Calculated properties

1. YCuZn (Cmcm): BEEF-vdW DOS within ~0.2 eV of E_F 0.691 states/eV per atom
2. LaNiO4 (P-1), +2% uniaxial strain along [001]: PBEsol+SOC DOS within ~0.2 eV of E_F 0.533 states/eV per atom, highest spin moment of any atom 0.506 μB, largest single-atom μ_orb (magnitude) 0.076 μB
3. Hf2ZrMoC4 (Pmmm), cell parameters taken from Ti2ZrMoC4: BEEF-vdW DOS within ~0.2 eV of E_F 0.348 states/eV per atom
4. ReNi8 (I4/mmm): HISS DOS within ~0.2 eV of E_F 0.475 states/eV per atom
5. Ta2InAl (I-4m2): PBEsol DOS within ~0.2 eV of E_F 0.601 states/eV per atom, mean Fermi velocity ⟨v_F⟩ 4.156 10⁵ m/s, arithmetic mean of the Voigt and Reuss shear moduli 52.86 GPa, polycrystalline Young's modulus (Hill) 142.7 GPa, elastic stiffness c11 191.9 GPa, elastic stiffness c12 175.2 GPa
6. Ti4CN2O (P2/m): r²SCAN DOS within ~0.2 eV of E_F 0.369 states/eV per atom
7. Cu5Ag (F-43m): r²SCAN DOS within ~0.2 eV of E_F 0.311 states/eV per atom, direction-averaged Drude plasma frequency 7.107 eV, direction-averaged resistivity scaling figure of merit (ρ_0λ) 9.147 10⁻¹⁶ Ω m²
8. Co3ZnAl2 (P4/mmm): HSE06 DOS within ~0.2 eV of E_F 0.203 states/eV per atom, arithmetic mean of the Voigt and Reuss shear moduli 132.9 GPa, polycrystalline Young's modulus (Hill) 323.5 GPa, elastic stiffness c11 340.0 GPa, elastic stiffness c12 117.5 GPa, elastic stiffness c13 120.3 GPa
9. La2PtGe (Amm2): optB88-vdW DOS within ~0.2 eV of E_F 0.492 states/eV per atom, mean Fermi velocity ⟨v_F⟩ 3.428 10⁵ m/s
10. SrYGa2 (Amm2), cell parameters taken from SrCaGa2: PBEsol DOS within ~0.2 eV of E_F 0.778 states/eV per atom, mean Fermi velocity ⟨v_F⟩ 3.161 10⁵ m/s, direction-averaged Drude plasma frequency 2.979 eV, direction-averaged resistivity scaling figure of merit (ρ_0λ) 20.70 10⁻¹⁶ Ω m²
11. Sc2IrCo (Fm-3m): r²SCAN DOS within ~0.2 eV of E_F 0.327 states/eV per atom, mean Fermi velocity ⟨v_F⟩ 5.455 10⁵ m/s, spin polarization ratio near the Fermi energy 10.71 %, highest spin moment of any atom 1.273 μB, direction-averaged Drude plasma frequency 4.244 eV, direction-averaged resistivity scaling figure of merit (ρ_0λ) 16.62 10⁻¹⁶ Ω m²
12. PdCu2 (C2/m), ε = +2.4% along [100], all other strain components zero: r2SCAN+D3(BJ)-ATM DOS within ~0.2 eV of E_F 0.320 states/eV per atom, energy difference ΔE with respect to the unstrained lattice 5.316 meV atom⁻¹, axial stress under uniaxial loading (tensile positive) 5.434 GPa